| formula | space group | case | method | remark | greatest distance moved by any host atom [Å] |
|---|---|---|---|---|---|
| Al$_7$P$_4$As$_3$ | P1, #1 | neutral phosphorus self-interstitial (P$_\text{i}$), calculated in a cell of 28 atoms | HSE06 | - | 1.058 |
| YPd$_3$Au$_4$ | C2/m, #12 | neutral yttrium self-interstitial (Y$_\text{i}$), calculated in a cell of 32 atoms | r2SCAN | doubtful: a label or description may not fit the structure that was computed | 2.647 |
| K2OsBr6 | Fm-3m | neutral H interstitial, 36-atom cell | r2SCAN | doubtful: the cell's symmetry or starting geometry may have kept it from a lower structure | 0.029 |
| ordered Hf$_{0.5}$Ti$_{0.5}$Se$_2$ | Imma, #74 | neutral fluorine interstitial (F$_\text{i}$), calculated in a cell of 24 atoms | r2SCAN | - | 0.011 |
| BaPt2Al2 | P4/nmm | neutral Pt interstitial, 30-atom cell | r2SCAN | - | 0.605 |
| ScAg$_3$Al$_2$ | P6$_3$/mmc, #194 | neutral carbon interstitial (C$_\text{i}$), calculated in a cell of 36 atoms | r2SCAN | - | 0.361 |
| ZrSn$_3$S$_7$Se | P3m1, #156 | neutral sulfur self-interstitial (S$_\text{i}$), calculated in a cell of 36 atoms | r2SCAN+D3(BJ) | - | 0.593 |
| NiAuIn$_4$ | P4/mmm, #123 | neutral hydrogen interstitial (H$_\text{i}$), calculated in a cell of 24 atoms | r2SCAN | - | 0.138 |
| Sc$_4$Ni$_5$Zn | P4/mmm, #123 | neutral carbon interstitial (C$_\text{i}$), calculated in a cell of 40 atoms | r2SCAN | - | 0.279 |
| SiP$_2$O$_7$ (silicon diphosphate) | P2$_1$/c, #14 | neutral oxygen vacancy defect (VO) (site 2 of 4), calculated in a cell of 40 atoms | HSE06 | - | 0.224 |
| ZrTi$_3$NbN$_5$ | R3m, #160 | neutral niobium-on-titanium antisite defect (NbTi) (site 1 of 3), calculated in a cell of 40 atoms | r2SCAN | doubtful: the cells may differ in a second way, such as a distortion that only some of them made, so their differences needn't come from the stated change | 0.130 |
| Li$_2$SO$_4$ (dilithium sulfate) | Cmcm, #63 | neutral oxygen vacancy defect (VO) (2-fold site), calculated in a cell of 42 atoms | HSE06 | - | 0.624 |
| In5NP2As2 | Cm | neutral In interstitial, 30-atom cell | r2SCAN | - | 3.026 |
| PtNi$_5$Se$_8$ | I-4m2, #119 | neutral selenium self-interstitial (Se$_\text{i}$), calculated in a cell of 28 atoms | r2SCAN | - | 1.514 |
| Cs2Pt3Te4 | Fmmm | neutral O interstitial, 36-atom cell | r2SCAN | - | 0.417 |
| ordered In$_{0.25}$Al$_{0.75}$P | Cm, #8 | neutral hydrogen interstitial (H$_\text{i}$), calculated in a cell of 48 atoms | r2SCAN | - | 0.581 |
| Ta$_3$MoS$_7$Se | R3m, #160 | neutral nitrogen interstitial (N$_\text{i}$), calculated in a cell of 36 atoms | r2SCAN+D3(BJ) | - | 0.692 |
| CaPtP | Pmc2$_1$, #26 | neutral boron interstitial (B$_\text{i}$), calculated in a cell of 24 atoms | r2SCAN | - | 0.389 |
| ScPt$_5$P | P4/mmm, #123 | neutral scandium-on-platinum antisite defect (ScPt) (11-fold site), calculated in a cell of 28 atoms | r2SCAN | - | 0.139 |
| Mg$_3$Ga | P-6m2, #187 | neutral hydrogen interstitial (H$_\text{i}$), calculated in a cell of 48 atoms | PBEsol | - | 0.053 |
| Ti$_6$NbBi | Amm2, #38 | neutral titanium vacancy defect (VTi) (site 3 of 4), calculated in a cell of 32 atoms | r2SCAN | - | 0.421 |
| MgSn2O3 | Pmmn | neutral O interstitial, 24-atom cell | r2SCAN+D3(BJ) | - | 0.522 |
| Hf$_5$ZrN$_6$ | R32, #155 | neutral nitrogen self-interstitial (N$_\text{i}$), calculated in a cell of 48 atoms | r2SCAN | - | 0.669 |
| Cs$_2$TaOCl$_5$ | I4mm, #107 | neutral cesium self-interstitial (Cs$_\text{i}$), calculated in a cell of 36 atoms | r2SCAN | - | 1.669 |
| BaOsBiO$_6$ | P312, #149 | neutral oxygen self-interstitial (O$_\text{i}$), calculated in a cell of 27 atoms | r2SCAN | - | 0.706 |
| ordered LaZn$_2$In$_{0.5}$Ga$_{1.5}$ | P-4m2, #115 | neutral zinc self-interstitial (Zn$_\text{i}$), calculated in a cell of 30 atoms | r2SCAN | - | 1.115 |
| CaAu$_2$ | Imma, #74 | neutral hydrogen interstitial (H$_\text{i}$), calculated in a cell of 24 atoms | r2SCAN | - | 0.203 |
| stannite Cu$_2$HgGeTe$_4$ | I-42m, #121 | neutral germanium self-interstitial (Ge$_\text{i}$), calculated in a cell of 32 atoms | PBEsol | - | 2.060 |
| Zr$_4$GaSnC$_2$ | P-6m2, #187 | neutral tin-on-gallium antisite defect (SnGa), calculated in a cell of 32 atoms | r2SCAN | - | 0.042 |
| cotunnite-type europous chloride | - | neutral lithium interstitial (Li$_\text{i}$), calculated in a cell of 24 atoms | PBEsol | - | 0.640 |
| Ni$_4$Ag$_3$In$_3$ | P-3m1, #164 | neutral carbon interstitial (C$_\text{i}$), calculated in a cell of 30 atoms | r2SCAN | - | 2.529 |
| Na$_3$Ca$_3$AlP$_4$ | P6$_3$mc, #186 | neutral phosphorus self-interstitial (P$_\text{i}$), calculated in a cell of 44 atoms | r2SCAN | - | 1.031 |